When layered hexagonal (held flat) ZnO with Be on 25% of the cation sites (clamped to the wurtzite phase's (0001) plane at -2% biaxial strain, one quasi-random Zn36Be12O48 cell) is calculated with HSE06 on r²SCAN+rVV10 geometries (remark: this method missed its lab check), the calculated bandgap energy (counting any defect levels) is 3.32 eV.
We ran optB88-vdW on rev-vdW-DF2 geometries on an ordered monolayer of the amine C10H6F17N (R-NH2 → RNH2*, R = 1H,1H,2H,2H-perfluorodecyl) on pristine Pt(111) (grafting density 2.5 molecules/nm², 1 per simulation cell) (remark: not checked against measurements; noisy by about 0.05 eV) and found that its bare-substrate work function is 6.00 eV.
We ran r²SCAN on wurtzite-type AlN with yttrium substituted on 33.3% of the cation sites ((0001) epitaxial film, biaxial strain of +2%, alloy modelled by one Al32Y16N48 SQS, spatially uniform P reversal passing through hexagonal BN-like layers) (remark: the same calculation in r2SCAN+rVV10 missed its lab check; real films switch at far lower fields) and found that its intrinsic coercive field from the maximum slope of the switching path, forward is 23.5 MV/cm and its intrinsic E_c from the steepest slope of the path (backward) is 23.9 MV/cm.
We ran PBEsol on BaO3Sn in Pm-3m (cubic perovskite, uniaxial tensile stress along [100], all other stress components zero) (remark: the same calculation in r2SCAN missed its lab check; in r2SCAN an instability sets in before the peak) and found that its ideal tensile strength (ITS, first local maximum in true stress) is 19.7 GPa.
When interstitial O near SiO2 on the (0001) and (000-1) faces of 4H-SiC (d = 0.3 Å into 4H-SiC, interface 1, 4H-SiC (0001) (Si face)/SiO2, q = 0: bonded to 1 C + 1 Si, q = -2: bonded to 2 Si) is calculated with TASK (remark: one site in one model; shallow levels aren't counted; the defect moves or rebonds away from this site; its depth differs with its charge), the thermodynamically stable charge state with E_F at the 4H-SiC valence band maximum is 0.00 e and the stable charge q for a Fermi energy at the 4H-SiC conduction-band edge is -2 e.
When gaseous S(OH)(OiPr) (name: hydroxo(isopropoxo)sulfur) is calculated with binary-encounter-Bethe (BEB) theory on G0W0 levels//ωB97X-D3(BJ) (remark: not checked against measurements), the 70 eV total electron ionisation (EI) cross-section is 15.8 Å², the 100 eV total electron ionisation (EI) cross-section is 15.5 Å², the 200 eV total electron ionisation (EI) cross-section is 12.5 Å², the 500 eV total electron ionisation (EI) cross-section is 7.44 Å² and the 1000 eV total electron ionisation (EI) cross-section is 4.53 Å².
When an O atom (bonded to 3 Ga; 2.93 Å from the defect) at an O vacancy (charge 0; the missing O was bonded to 3 Ga; nearest metals Ga at 1.5 Å, Ga at 2.0 Å, Ga at 2.1 Å, In at 3.5 Å and Ga at 3.7 Å) in a-In-Ga-O (cation ratio In:Ga = 1:5) is calculated with HSE06 on r²SCAN geometries (remark: such values missed their lab check; a learned potential made the glass), the electric quadrupole coupling constant C_Q of the O-17 nucleus is 4.73 MHz.
We ran PBEsol on Zn on the Si site at the (131) twin boundary in C54 TiSi2 (1 solute atom per 0.73 nm², axes chosen with a < b < c) (remark: not checked against measurements) and found that its Rice-Wang change in cleavage work per impurity atom (negative when embrittling), impurity at its minimum-energy site on either cleaved surface is -0.43 eV.
We ran PBE0-D3(BJ) on r²SCAN+rVV10 geometries on the reaction P=O + HCl → P(Cl)-OH of one molecule with one P=O bond in BPSG with an atomic ratio B:P:Si = 3:2:14 (modeled as Si28B6P4O75) (for one 1.45 Å bond taken as typical, with the attacked P fourfold coordinated by O at 1.45, 1.56, 1.56 and 1.58 Å and the doubly bonded O 1-fold coordinated by P) (remark: barely checked against measurements; the glass is a bond-switching model; probably about 0.2 eV too low, to judge by coupled cluster on molecules; includes a lasting rearrangement of the glass) and found that its E(TS) − E(free molecule) − E(empty glass) is 0.80 eV.
We ran r²SCAN on V_O defect in the interface region of a-La2O3 on a-HfO2 (layer: amorphous HfO2, distance from interface 1: 2.3 Å, bonded atoms: 3 Hf) (remark: one site in one model; not converged with the cell's size; a lower structure may be missing; the same calculation in HSE06 missed its lab check) and found that its effective electron correlation energy, U_eff, of the defect in charge state +1 is 0.39 eV.
We ran r²SCAN+rVV10//rev-vdW-DF2 on SiH2I2* → SiH2I* + I* on Co/Si-terminated CoSi(100) with 2.6 acac per nm² (1.56 nm² cell, acac: acetylacetonate) (remark: the same calculation in rev-vdW-DF2 missed its lab check on clean surfaces' barriers; the layer rearranges into a higher form than its reference, and a lower one may exist; the slab's lower magnetic state isn't used) and found that its E_TS − E(separately adsorbed products) is 0.30 eV.
When splitting of adsorbed cyclo[CH(SiI2)CHCHCHCH] into adsorbed Cp and adsorbed SiI2 on the Si/Ti-terminated (0001) facet of Ti5Si3 is calculated with r²SCAN+rVV10//rev-vdW-DF2 (remark: not checked against measurements; the surface itself rearranges; run without spin, with rev-vdW-DF2's change with spin added; the program warned about an electronic state), the reaction energy for separately adsorbed reactants and products is -1.57 eV.
We ran rev-vdW-DF2 on atomic N on Cp-precovered Rh(111) (1.9 Cp/nm²) (periodic surface cell of 1.57 square nanometres) and found that its nearest-neighbour N_ads–Rh_surf distance is 1.90 Å.
We ran transition-state theory on HSE06-D3(BJ)//r²SCAN+rVV10 on the etch step (*Si)3Si(OH) + HCl(g) → (*Si)3SiCl + H2O(g) (HCl replacing OH) on Si(111), with one OH on each top Si atom (1.15 nm² cell) (remark: r2SCAN+rVV10 missed its lab check on barriers; a higher saddle may lie on the way; the saddle covers only a later part of the step) and found that its log₁₀ of the surface reaction rate constant k (s⁻¹) from the adsorbed state at 25 °C is 1.0, its log₁₀ of the surface reaction rate constant k (s⁻¹) from the adsorbed state at 250 °C is 6.1 and its log₁₀ of the surface reaction rate constant k (s⁻¹) from the adsorbed state at 600 °C is 8.8.
We ran HSE06 ΔSCF on r²SCAN geometries on a pair made of a barium-on-hafnium substitution and a fluorine-on-oxygen substitution in monoclinic HfO2 in P21/c (charge -1, on the O site with 3 Hf at 2.04 to 2.14 Å, atom: Hf with 6 O at 2.04 to 2.21 Å and 1 F at 2.05 Å, 2.1 Å from the defect) (remark: such values missed their lab check, which had only other elements; the frozen core may make Hf's shifts 10 to 20% too large) and found that its Hf 4f core-level binding energy shift from the defect-free crystal is 0.14 eV.
We ran r²SCAN on V_O + F near the interface of a-La2O3 on a-SiO2 (d_int = 0.3 Å (in a-SiO2, from interface #1)) (remark: one site in one model; a metastable level in HSE06; includes a wider rearrangement of the stack; its depth differs with its charge; the same calculation in HSE06 missed its lab check) and found that its 0/-1 CTL referenced to the VBM of amorphous La2O3 is 2.19 eV.
When an O atom (bonded to 2 Ga and 1 Zn; 3.87 Å from the defect) at an O vacancy with one H 2.6 Å away (charge -1; as H on metal; the missing O was bonded to 3 Ga; the metals nearest to the vacant site are Ga at 1.4 Å, Ga at 1.6 Å, Ga at 2.2 Å, Ga at 3.4 Å and Zn at 3.4 Å) in amorphous Ga-Zn oxide (Ga:Zn = 2:1) is calculated with r²SCAN (remark: not checked against measurements; a learned potential made the glass; metals trap two of the electrons; without the cell's charged background, about 0.2 eV higher per unit of positive charge; with the core hole its sign may differ), the initial-state ΔBE(O 1s) vs. the O mean in the defect-free film is -0.05 eV and the initial-state oxygen 1s core-electron binding energy minus that of the same atom without the defect is -0.17 eV.
When Ga_Al near the interface of Al2O3-capped, cation-terminated In0.5Ga0.5As(001) (1.6 Å into the amorphous Al2O3 from interface 2, the lower cation-terminated (001) face of In0.5Ga0.5As against Al2O3, at a site bonded to 4 O, Fermi level at the VBM of In0.5Ga0.5As, against α-Ga and fcc Al) is calculated with HISS (remark: one site in one model; includes a wider rearrangement of the stack; a hybrid's energy for a metal is a doubtful reference; not checked against measurements), the formation energy, charge state 0 is 2.45 eV.
We ran HSE06 on a technetium-on-gallium substitution in GaInO4Zn in P2/m (Ga and Zn ordered in rows, charge +1, spin 3/2, about Cs symmetry, nucleus: Tc with 5 O at 1.89 to 2.09 Å, part of the defect and with the most spin) (remark: transition-metal guests' couplings missed their lab check; the orbital term is left out, and may be large) and found that its smallest-magnitude principal component of the technetium-99 hyperfine interaction is -303 MHz, its ⁹⁹Tc principal hyperfine coupling constant of intermediate magnitude is -324 MHz, its largest-magnitude principal component of the technetium-99 hyperfine interaction is -358 MHz and its ⁹⁹Tc isotropic HFCC from core polarisation alone is -77.1 MHz.
We ran LDA on h-BN-like AlN with 8.33% Y substitution on the cation sublattice, layers constrained to be planar (film constrained in plane to the (0001) net of the wurtzite phase, equibiaxial strain +3%, alloy modeled by one Al44Y4N48 SQS) (remark: not checked against measurements) and found that its energy above the wurtzite film is 172.4 meV per formula unit.
When a chlorine interstitial defect in wurtzite GaN (net charge +1 per defect, number density 1 x 10^20/cm^3, scattering by free charge carriers excluded) is calculated with PBEsol (partly with r²SCAN force constants) + T-matrix and Boltzmann transport (remark: the same calculation in r2SCAN missed its lab check on dopants that give free carriers; the defect's scattering is probably a little low), the mean phonon relaxation rate due to defect scattering at 1 THz is 1.1 ns⁻¹, the mean phonon relaxation rate due to defect scattering at 1.5 THz is 12 ns⁻¹, the mean phonon relaxation rate due to defect scattering at 2 THz is 120 ns⁻¹, the mean phonon relaxation rate due to defect scattering at 3 THz is 69 ns⁻¹, the mean phonon relaxation rate due to defect scattering at 4 THz is 86 ns⁻¹ and the mean phonon relaxation rate due to defect scattering at 6 THz is 84 ns⁻¹.
We ran ωB97M-V//r²SCAN+rVV10 on the reaction O-H* + Ni(iPr-amd)2 → O-Ni(iPr-amd)* + HiPr-amd (first ligand exchange; iPr-amd = N,N'-diisopropylacetamidinato) on hydroxylated alpha-Al2O3 (0001) surface with 15.3 bridging OH groups per square nanometre (1.37 nm² simulation cell) (remark: r2SCAN+rVV10 missed its lab check on barriers; a higher saddle may lie on the way; a spin crossing wasn't calculated; the path ends above the lowest product, and the step's own rise may be far lower) and found that its overall barrier height, largest energy difference between any state and a later, higher one, counting desorption is 1.35 eV.
When TS1 for HF cleavage of the Si-C bond in Si(OH)3-CH3, a cluster model of low-k organosilicate glass, in water (6 further explicit waters, etchant at 1 mol/L, associative path; at this point: Si-F forms and H transfer) is calculated with ωB97M-V/SMD//B3LYP-D4, the Si-C Wiberg bond order (bond to the leaving group) is 0.80, the IAO atomic charge at the Si centre is 1.80 e, the leaving C atom charge (IAO) is -0.92 e and the WBI of the forming Si–F bond is 0.23.
We ran HISS on interstitial H near the interface of amorphous Al2O3 on amorphous SiO2 (3.6 Å into the amorphous SiO2 from interface 1, bonded to 1 O at charge +1, bonded to 1 Si at charge -1) (remark: one site in one model; its depth differs with its charge; the same calculation in HSE06 missed its lab check) and found that its effective electron correlation energy, U_eff, of the defect in charge state 0 is -3.03 eV.